| Formula | Symmetry | Case | Method | Root-mean-square displacement of Ge along one axis at 298 K by r2SCAN with dispersion forces [Å] |
|---|---|---|---|---|
| Hf₄Be₂GeSiTe₂ | Imm2 | - | r2SCAN+rVV10, harmonic | 0.062 |
| Hf₃ZrBe₂Ge₂Te₂ | P6̄m2 | element: Ge | r2SCAN+rVV10, harmonic | 0.061 |